Computed values

Tl2VCl6 [I4/mmm] was studied in r2SCAN+U+rVV10, where its electron effective mass in the ab plane equals 2.4 mₑ and its electron effective mass along c equals 2.1 mₑ.
Within r2SCAN+rVV10, orthorhombic Ca₅Sb₂P [#62] is found to have a m_e*[100] of 0.90 mₑ, an electron effective mass along [010] of 0.93 mₑ and an electron effective mass along c of 1.2 mₑ.
Within r2SCAN+U+rVV10, triclinic KMnH₂Cl₈ [#2] is found to have an electron effective mass at 22° from the a axis of 1.6 mₑ and an electron effective mass m_e* at 20° to [11̄0] of 3.7 mₑ.
Within r2SCAN+rVV10, monoclinic KTlOsCl₆ [#5] is found to have an electron effective mass along c of 3.2 mₑ and an electron effective mass along [010] of 30 mₑ.
triclinic Ba₂Fe₃O₈ [#2] was studied in r2SCAN+U, where its electron effective mass m_e* at 12° to [110] equals 1.6 mₑ, its electron effective mass m_e* at 9° to [11̄0] equals 5.6 mₑ and its electron effective mass m_e* at 10° from the (001) normal equals 14 mₑ.
Within r2SCAN+U+rVV10, triclinic RbMnH₂Cl₈ [#2] is found to have an electron effective mass at 3° from the a axis of 0.59 mₑ and an electron effective mass at 8° from the b axis of 8.2 mₑ.